ωB97M-V//ωB97X-D3(BJ) run on gas-phase dissociation ZrCl3(hfac)⁺ → ZrCl3⁺ + hfac, hfac: hexafluoroacetylacetonato (remark: not checked against measurements) finished: energy change on dissociation at 0 K = 2.80 eV
harmonic transition-state theory on RPBE//rev-vdW-DF2 run on SiH2* → SiH* + H* on Pt(111) (remark: the saddle is mainly another motion than the bond's breaking) finished: log10(kf/s⁻¹) at 200 °C = 12.3, log10(kf/s⁻¹) at 300 °C = 12.3, log10(kf/s⁻¹) at 400 °C = 12.4, log10 of the backward rate constant in site⁻¹ s⁻¹ at 300 °C and unit coverages = 5.9
transition-state theory on rev-vdW-DF2 with r2SCAN+rVV10's prefactor run on Ir single adatom on graphene, 1.5% biaxial stretch (remark: the same calculation in r2SCAN+rVV10 missed its lab check on barriers; only a scale, as the barrier is under 3 kT) finished: per-path rate constant for hopping in the lowest-barrier direction at 25 °C = 6.6e+11 s⁻¹, per-path rate constant for hopping in the lowest-barrier direction at 100 °C = 7.4e+11 s⁻¹, per-path rate constant for hopping in the lowest-barrier direction at 250 °C = 8.4e+11 s⁻¹, per-path rate constant for hopping in the lowest-barrier direction at 400 °C = 9.1e+11 s⁻¹
r2SCAN with a full core hole run on a-InGaZnO (In:Ga:Zn = 1:4:1), O atom (of a hydroxyl; neighbours Ga at 1.84 Å (which has 4 O), Zn at 2.05 Å (4 O); H at 0.981 Å; 0.98 Å from the defect) at interstitial H (charge +1; as a hydroxyl; nearest metals Ga at 2.4 Å, Zn at 2.5 Å, Ga at 3.1 Å, Ga at 3.2 Å and Ga at 3.3 Å), broadening of 1 eV, energy axis shifted so the ZnO peak matches experiment (remark: not checked against measurements; a learned potential made the glass; includes a lasting rearrangement of the glass) finished: cross section at the 1st of 2 maxima in the O K-edge NEXAFS spectrum = 1.43 Mb, oxygen K-edge photoabsorption cross section at peak 2 of 2 = 0.40 Mb
HSE run on monoclinic hafnium oxide, C–Lu complex (C_O–Lu_Hf), ground-state configuration in each charge state (remark: the supercell may bias an open shell's anisotropy; not checked against measurements) finished: slope of defect formation energy vs. (001) biaxial tensile strain, charge state +2, Fermi level at VBM = -128 meV/%, dE_f/dε (uniaxial stress ∥ [100], tensile ε > 0, q = +2, EF = E_VBM) = -12 meV/%
r2SCAN+rVV10 run on amorphous SiO2 with 4.1 OH per nm², band of the O-H stretch of hydrogen-bonded OH bonded to Hf and Si (one mode per cell) at the reacting site before the step O-H* + O-HfI3* → (O)2HfI2* + HI (earlier: HfI4 binds at O-H and loses I as HI), 1.5 nm² cell (remark: such values missed their lab check in r2SCAN+rVV10; one small patch, and a learned potential made the glass; rough for a hydrogen-bonded group) finished: band position with Morse anharmonic correction = 3196 cm-1
r²SCAN run on CdTe (cadmium telluride), P–P complex (P_Te–P_Te), charge +1, C2v symmetry, local vibrational mode: the 3rd highest of 5, shared by the defect's P and P finished: angle between ⟨110⟩ and the displacement of the other of the two P atoms in the defect = 0 °
DD-r2SCAN run on hexagonal boron nitride, C replacing N (C_N), M_tot = 0 μ_B at q = +1, M_tot = 1 μ_B at q = 0 (remark: such values missed their lab check) finished: emission bandwidth at 0 K for electron capture by a center of charge +1 = 0.43 eV
LAK on r2SCAN geometries run on amorphous In-Ga oxide (In:Ga = 2:1), O atom (bonded to 3 In and 1 Ga at 1.85 to 2.36 Å) (the higher in coupling of 2 such), defect-free, quenched sample 3 (remark: such values missed their lab check; a learned potential made the glass; the sign means little, as η is near 1) finished: ¹⁷O quadrupole coupling constant (C_Q) = 1.55 MHz
rev-vdW-DF2 run on reaction Cu(hfac)(cod)* → Cu(cod)* + hfac* on Al/Cu-terminated θ-CuAl2(101), cod: 1,5-cyclooctadiene, hfac: hexafluoroacetylacetonate (remark: it probably has a faster way to split) finished: breaking Cu-O bond distance at the TS = 2.67 angstrom, magnitude of the TS imaginary frequency with the slab atoms held fixed = 40 cm-1, net adsorbate charge at the transition state from Bader analysis = -1.59 e, ZPE(TS) − ZPE(reactant state) = -0.02 eV
r²SCAN run on a-InGaZnO (In:Ga:Zn = 1:2:1), Zn atom (bonded to 4 O; 2.84 Å from the defect) at interstitial H (charge +1; as a hydroxyl; nearest metals Zn at 2.4 Å, Ga at 2.5 Å, In at 2.7 Å, Zn at 2.8 Å and Zn at 2.9 Å) (remark: not checked against measurements; a learned potential made the glass; without the cell's charged background, about 0.2 eV higher per unit of positive charge; with the core hole its sign may differ) finished: initial-state Zn 1s core-level binding energy shift relative to the Zn average in the defect-free film = 0.29 eV, Zn 1s BE shift (initial state only, same atom, defective minus pristine) = 0.18 eV
r2SCAN+rVV10//rev-vdW-DF2 run on N2O(ads) → N2(ads) + O(ads) on Me-amd-precovered (3.1 nm⁻²) Ru(0001), 1.59 nm² cell, Me-amd: N,N'-dimethylacetamidinate (remark: the same calculation in rev-vdW-DF2 missed its lab check on clean surfaces' barriers; the saddle has no imaginary mode on a rigid slab; the saddle is mainly another motion than the bond's breaking; the clean surface's cell may differ in width) finished: ETS(covered) − ETS(clean), both relative to the gas phase = 0.20 eV
harmonic transition-state theory on optB88-vdW//rev-vdW-DF2 run on reaction CH3OH* → CH3* + OH* on Mo(110) precovered with 1.1 PhMe per nm², cell cross-section 1.75 nm^2 (remark: the same calculation in rev-vdW-DF2 missed its lab check on clean surfaces' barriers) finished: log10(kf/s⁻¹) at 200 °C = 5.1, log10(kf/s⁻¹) at 300 °C = 6.6, log10(kf/s⁻¹) at 400 °C = 7.6, log10 of the backward rate constant in site⁻¹ s⁻¹ at 300 °C and unit coverages = -10.1
r²SCAN run on amorphous InGaZnO4, In atom (bonded to 5 O; 2.80 Å from the defect) at an O vacancy with one H 2.7 Å away (charge -1; as H on metal; the missing O was bonded to 1 In and 2 Zn; the metals nearest to the vacant site are Zn at 1.2 Å, Zn at 1.8 Å, In at 2.3 Å, Ga at 2.9 Å and Ga at 2.9 Å) (remark: such values missed their lab check, which had only other elements; a learned potential made the glass; metals trap two of the electrons, and in HSE06 such forms are almost never as stable as charge +1) finished: nuclear quadrupole interaction constant C_Q(¹¹⁵In) = 238 MHz, asymmetry parameter η of the electric field gradient tensor = 0.51
r2SCAN+rVV10 run on polar o-Hf0.5Zr0.5O2 with 3.12% of the cations replaced by Ba and 1.56% of the O sites left vacant as compensation, ε = +2% (biaxial), (111) film, Zr16Hf15BaO63 SQS supercell, uniform P reversal, spacer and polar layers trading places (remark: this method missed its lab check; another path to the same state is lower; real films switch at far lower fields) finished: theoretical intrinsic coercivity from the steepest slope of the polarization-reversal path, forward = 11.9 MV/cm, intrinsic Ec from the steepest slope of the path (backward) = 11.4 MV/cm
r2SCAN+rVV10 run on polar o-HfO2 with 6.25% of the cations replaced by Sc and 1.56% of the O sites left vacant as compensation, film constrained in plane to the (111) net of the polar phase, biaxially strained by +3%, own lowest-energy orientation, alloy modeled by one Hf30Sc2O63 SQS finished: unit-cell volume per cation site = 34.25 Å^3, in-plane film stress, averaged over the two in-plane directions (tensile > 0) = 8.6 GPa
r²SCAN run on orthorhombic NiSi (nickel monosilicide) (space group Pnma, no. 62), (100) surface, MnP-type structure, axes b < a < c, 15.3 Å slab, with a stepped cut in a cell of 6.49 × 6.49 Å at 118° (remark: may depend on the slab's thickness) finished: electron work function (the lower of its 2 distinct values) = 4.80 eV, electron work function (the higher of its 2 distinct values) = 4.91 eV
GGA-PBEsol run on zircon-type hafnium silicate, interstitial Sb diffusion, path: the lowest for long-range travel along one line, charge +3 (remark: not checked against measurements) finished: activation barrier for hopping = 1.44 eV
HSE06-D3(BJ) on r2SCAN+rVV10 geometries run on monolayer ZrS2 on a polar monolayer of CuGaP2Se6, √3×√3 on 1×1 cells, rotated by 30°, the polar layer strained to fit, the polar layer's dipole towards ZrS2, which lies on its side with the Cu (remark: not checked against measurements) finished: change in electrostatic potential from the vacuum below to the vacuum above = 0.272 V
CCSD(T)//ωB97X-D3(BJ) run on gas-phase dissociative electron attachment e⁻ + Ta(OMe)3 → Ta(OMe)2 + OCH3⁻ (remark: not checked against measurements; a ground state's spin is unsure) finished: thermochemical threshold at 0 K = 3.32 eV
r2SCAN-D4//rev-vdW-DF2 run on the sublimation Ga3(CH2SiMe3)6(N3)3(s) → Ga3(CH2SiMe3)6(N3)3(g) (CH2SiMe3 has SMILES C[Si](C)(C)[CH2-]), molecular crystal, space group P-1, 2 formula units per primitive cell (remark: the same calculation in rev-vdW-DF2 missed its lab check on differences between like compounds) finished: sublimation energy excluding zero-point and thermal contributions = 156.5 kJ mol⁻¹, ΔH_subl at 298 K (est., static energy less 2RT) = 151.6 kJ mol⁻¹, D4 dispersion contribution to the static sublimation energy = 121.3 kJ mol⁻¹
r²SCAN run on Mg_i in amorphous HfO2, in charge state +2, mean value across supercells (remark: a learned potential made the glass) finished: Mg Bader charge, initial configuration of migration = 1.75 e, N↑ − N↓ in the initial state of migration = 0.0 μB, dNN(Mg) in the initial state of migration = 1.95 angstrom, initial-state strain energy of the glass matrix for migration = 1.99 eV
DD-PBE0 on HSE06 geometries run on cassiterite (tin dioxide), N–Zn complex (N_O–Zn_Sn), +2 charge state, S = 1/2, symmetry close to C1 finished: total spin-up minus spin-down population of the N atoms = 0.62 electrons, total spin-up minus spin-down population of the O atoms = 0.33 electrons, total spin-up minus spin-down population of the Sn atoms = 0.02 electrons, total spin-up minus spin-down population of the Zn atoms = 0.03 electrons
HSE06 on r2SCAN geometries run on Ge (space group Fd-3m), interstitial Fe at the 90° Shockley partial, Burgers vector 1/6⟨112⟩, line along ⟨110⟩, glide plane (111), core structure: glide set, with the double-period reconstruction, one defect per 16.1 Å of line (remark: the same calculation in r2SCAN missed its lab check in Si; an electronic state is unsure) finished: binding energy to the dislocation in charge state +1 (positive = attractive) = 0.25 eV, binding energy to the dislocation in charge state 0 (positive = attractive) = 0.75 eV